* CuCd2GaSe4 in I-42m: r²SCAN volumetric mass density 5.56 g/cm3, energy relative to the most stable decomposition products 22 meV atom⁻¹, cohesive energy per atom 3.02 eV per atom
* VNbC in P3m1: r²SCAN magnetic moment 0.00 μ_B/atom
* kesterite SnZnAg₂Te₄, temperature: 300: GGA-PBEsol (remark: without scattering by electrons) largest principal value of the PBEsol BTE lattice thermal conductivity tensor at room temperature 2.23 W m-1 K-1, average lattice thermal conductivity of the isotopically pure crystal at room temperature (BTE, PBEsol) 2.24 W m-1 K-1, κL along a at room temperature (PBEsol, phonon BTE) 2.23 W m-1 K-1, b-axis lattice thermal conductivity κ_lat at room temperature (PBEsol, phonon BTE) 2.23 W m-1 K-1, c-axis lattice thermal conductivity at room temperature (BTE, PBEsol) 2.23 W m-1 K-1
* Ir₂LaB₂ in Fddd: r²SCAN formation energy -0.85 eV per atom
* stannite ZnCu₂SiTe₄: r²SCAN formation energy -0.23 eV per atom
* Fe₂Bi₅O₁₂ in C2/m: r2SCAN+U bulk modulus B 132 GPa
* La₂O₂Te in I4/mmm: Boltzmann equation in r2SCAN r2SCAN BTE coherent share of κ_lat at room temperature 1.47 %, r2SCAN Boltzmann-transport lattice thermal conductivity anisotropy (highest/lowest direction) at room temperature 2.42, κ_lat along the lowest-conductivity axis (T = 300 K, r²SCAN) 3.96 W m-1 K-1, mean ratio of phonon line width to phonon frequency at room temperature (DFT-BTE, r2SCAN) 1.63 %, average lattice thermal conductivity at room temperature from the Boltzmann transport equation with r2SCAN 7.72 W m-1 K-1
* CuTmTe₂ in P3m1: r²SCAN r2SCAN-calculated ε_inf 10.44
* Sc₅GeS₅ in C2/m: GGA-PBEsol intrinsic resistivity at 300 K 24.8 uOhm cm
* Ga₇Cu₂Rh in P4/mnc: r²SCAN bulk modulus B 109 GPa
* Pr₂Li₂Ge₃ in Cmcm: r²SCAN volumetric mass density 5.80 g/cm3, energy relative to the most stable decomposition products -8 meV atom⁻¹, total density of states (TDOS) at EF 0.16 per eV per atom
* Hg₄Na₃Rb in Pmma: the bands' velocities (r2SCAN, with PBEsol's spin-orbit correction) unscreened free-carrier plasma energy (r2SCAN meta-GGA, any SOC correction included) 3.53 eV